First-principles data

DFT (LDA) predicts that Mo2Al3 (Fdd2) has an electronic DOS in a window of about ±0.2 eV centered on the Fermi energy of 0.692 states/eV per atom.
DFT-r2SCAN gives NiCu2Al (No. 123) an electronic DOS in a window of about ±0.2 eV centered on the Fermi energy of 0.434 states/eV per atom, an average vF of 5.742 10⁵ m/s, a direction-averaged Drude plasma frequency of 6.586 eV, an intraband plasma energy for polarisation parallel to the basal plane of 7.044 eV, an unscreened plasma frequency along c of 5.559 eV and an orientation-averaged ρλ product of 7.716 10⁻¹⁶ Ω m².
r2SCAN+SOC predicts that ZrTa2C (No. 65) has an electronic DOS in a window of about ±0.2 eV centered on the Fermi energy of 0.538 states/eV per atom and an average vF of 3.840 10⁵ m/s.
DFT-r2SCAN predicts that Hg4S2SeTe (C2/m) has an electronic DOS in a window of about ±0.2 eV centered on the Fermi energy of 0.415 states/eV per atom.
DFT-HSE06 predicts that TaNbW2 (Fm-3m) has an electronic DOS in a window of about ±0.2 eV centered on the Fermi energy of 0.670 states/eV per atom and an average vF of 7.206 10⁵ m/s.
DFT (LDA) gives NbNi4Ga (C2/m) (+2% biaxial strain in the (010) plane, other dimensions held) an electronic DOS in a window of about ±0.2 eV centered on the Fermi energy of 0.738 states/eV per atom.
DFT-r2SCAN gives Ti3C (R-3c) an electronic DOS in a window of about ±0.2 eV centered on the Fermi energy of 0.712 states/eV per atom.
MN12-L predicts that SrCu (No. 166) (-1% [0001] uniaxial strain) has an electronic DOS in a window of about ±0.2 eV centered on the Fermi energy of 0.634 states/eV per atom and an average vF of 4.274 10⁵ m/s.
DFT-HSE06 gives cubic perovskite BaOsO3 (at 12 GPa) an electronic DOS in a window of about ±0.2 eV centered on the Fermi energy of 0.624 states/eV per atom.
DFT-HSE06 gives Co3PdN (Pm-3m) an electronic DOS in a window of about ±0.2 eV centered on the Fermi energy of 0.129 states/eV per atom, a spin polarization ratio near the Fermi energy of -80.73 %, a G_Hill of 54.62 GPa, a polycrystalline Young's modulus (Hill) of 150.1 GPa, a single-crystal elastic constant C11 of 285.3 GPa and a single-crystal elastic constant C12 of 156.0 GPa.
DFT-HSE06 predicts that ZnAg3 (No. 47) has an electronic DOS in a window of about ±0.2 eV centered on the Fermi energy of 0.213 states/eV per atom and an average vF of 13.11 10⁵ m/s.
DFT (LDA) predicts that VSnS3Te (No. 156) has an electronic DOS in a window of about ±0.2 eV centered on the Fermi energy of 0.679 states/eV per atom, a spin polarization ratio near the Fermi energy of 32.63 % and a largest atomic spin magnetic moment of 1.117 Bohr magnetons.
DFT (LDA) gives ZrSeTe (No. 186) an electronic DOS in a window of about ±0.2 eV centered on the Fermi energy of 0.259 states/eV per atom.
DFT-r2SCAN predicts that Si5C (P3m1) (+1.6% biaxial strain in the (0001) plane) has an electronic DOS in a window of about ±0.2 eV centered on the Fermi energy of 0.041 states/eV per atom, an elastic strain energy of 5.810 meV atom⁻¹ and an average in-plane stress (tensile positive) of 3.462 GPa.
DFT-HSE06 predicts that NbAu3 (No. 123) has an electronic DOS in a window of about ±0.2 eV centered on the Fermi energy of 0.458 states/eV per atom, an average vF of 7.340 10⁵ m/s, a G_Hill of 45.91 GPa, a polycrystalline Young's modulus (Hill) of 126.0 GPa, a single-crystal elastic constant C11 of 224.3 GPa and a single-crystal elastic constant C12 of 125.5 GPa.
r2SCAN+SOC gives Ca3AuN (Pm-3m) (+2.4% uniaxial strain along [001], other dimensions held) an electronic DOS in a window of about ±0.2 eV centered on the Fermi energy of 0.410 states/eV per atom, an elastic strain energy of 4.435 meV atom⁻¹ and a uniaxial stress (tension positive) of 2.574 GPa.